First-principles data

[r2SCAN meta-GGA] amorphous multicomponent oxide with In, Ga and Zn cations in a mole ratio of 1:3:6, 84 O atoms, quenched, defect-free, sample ID 7 (remark: not checked against measurements; a learned potential made the glass): initial-state O 1s BE shift vs. the overall O mean, averaged over the 3 atoms with 1 In and 2 Zn nearest neighbors = -0.59 eV, initial-state O 1s BE shift vs. the overall O mean, averaged over the 5 atoms with 1 In and 3 Zn nearest neighbors = -0.07 eV, average initial-state O 1s binding energy shift of the 7 atoms coordinated by 4 Zn, relative to the average over all O atoms = 0.12 eV
[r2SCAN meta-GGA] amorphous In-Ga oxide (In:Ga = 2:1), O atom (bonded to 2 In and 1 Ga at 1.84 to 2.20 Å), defect-free, quenched sample 6 (remark: such values missed their lab check; a learned potential made the glass): ¹⁷O NMR quadrupolar coupling parameter C_Q = 3.58 MHz, asymmetry parameter of the nuclear quadrupole interaction = 0.86
[HSE06-D3(BJ)//r2SCAN+rVV10] NH₂/NH-terminated β-Si₃N₄(0001) (6.0 and 6.0 nm⁻², respectively), reaction N-H* + GeF4 → N-GeF3* + HF (first ligand exchange), 1.50 nm² supercell: vacuum-aligned lowest empty level of the slab after reaction and purge of any gaseous product = -1.29 eV
[HSE06 on r2SCAN geometries] In-Ga-O in the amorphous phase (In:Ga at. ratio 1:5), O atom (bonded to 3 Ga at 1.85 to 1.93 Å) (the lower in coupling of 2 such), quenched, defect-free, sample ID 3 (remark: such values missed their lab check; a learned potential made the glass): ¹⁷O NMR quadrupolar coupling parameter C_Q = 6.42 MHz
[DD-PBE0] H_O (one H on an O site) in amorphous In-Hf-Zn oxide with In:Hf:Zn = 3:1:2 (remark: a learned potential made the glass; not checked against measurements; some of its traps are shallow in r2SCAN, and may ionise in a larger cell; at some sites another trap is over 1 eV lower): std. dev. of the charge-state transition level ε(+1/-1) over sites = 0.36 eV, site-to-site standard deviation of the +1/-1 thermodynamic transition level, allowing any energy-lowering hop in each charge state = 0.31 eV
[r2SCAN on r2SCAN+rVV10 geometries] fluorinated monoclinic HfO2(001), with 7.6 bridging F per nm², intact adsorbed C2H4, coverage 0.95 per nm² (remark: one of several forms of this termination; the surface is metastable, as it has a lower form): adsorbate-induced vacuum level shift relative to the adsorbate-free surface = -0.45 eV
[one-shot HSE06 on r2SCAN+rVV10 orbitals and geometries] unsupported 5-cation-layer (111) slab cleaved from ferroelectric o-Hf₀.₅Zr₀.₅O₂ (Pca21), polar axis ∥ c, Hf–Zr alternating planes, 1(+O²⁻ on +P face, −O²⁻ on −P face) per 45 Å² (remark: not checked against measurements; includes the effect of the field from its faces' net charge): surface excess energy per unit area relative to the parent crystal, averaged over both sides = 1.358 J m-2, relative energy with the bulk monoclinic (P21/c) phase set to zero = 450.9 meV per cation, E(film with charges on its faces) − E(bare film), per charge pair = 0.356 eV
[HISS] H interstitial in amorphous In-Zn-O (In:Zn = 5:1), site-averaged (remark: a learned potential made the glass; not checked against measurements; some of its traps are shallow in r2SCAN, and may ionise in a larger cell): energy change from the hydride to a hydroxyl with two neighboring trapped electrons at charge -1 = -0.30 eV
[r2SCAN-D4/SMD//B3LYP-D4] In-P bond oxidation in an aqueous medium with HO₂⁻ as the oxidant (InP represented by an In(OH)₂(H₂O)-PH₂ cluster), stepwise oxidative pathway, 1 M etchant, 3 added explicit waters (remark: this method missed its lab check; includes the metal's uptake of water; the metal may hold too few waters): ΔG(TS3, In–P cleavage + H transfer) vs. separated reactants at 25 °C = -326.1 kJ/mol
[r2SCAN meta-GGA] NiSi (Pnma), MnP prototype, b < a < c setting, uniaxial deformation normal to the (010) plane, in-plane lattice fixed (remark: past the first instability in r2SCAN): length of the most stretched Si–Si bond at 37.5% tensile strain = 3.355 angstrom
[r2SCAN meta-GGA] amorphous Ga-Zn oxide (Ga:Zn = 1:2), Zn atom (bonded to 4 O; 3.83 Å from the defect) at an O vacancy holding one H (charge +1; as H on metal; the missing O was bonded to 3 Ga; nearest metals Ga at 1.8 Å, Ga at 1.9 Å, Ga at 2.5 Å, Zn at 3.4 Å and Zn at 3.6 Å) (remark: such values missed their lab check; a learned potential made the glass; includes a lasting rearrangement of the glass): C_Q (e²qQ/h) of ⁶⁷Zn = 27.7 MHz, asymmetry parameter of the nuclear quadrupole interaction = 0.81
[TASK on r2SCAN geometries] Mg-doped InAlP₂ (P-4m2, 1.4×10²¹ cm⁻³, 12.5% of Al sites substituted), non-SOC calculation, ordered alloy host at its undoped r2SCAN lattice constants, periodic neutral impurity array (remark: the same calculation in HSE06 missed its lab check): hole optical mass in the jellium-doped pure host at equal carrier density = 0.684 m_0, unscreened plasma energy of the undoped host at the same hole concentration with a jellium background = 1.66 eV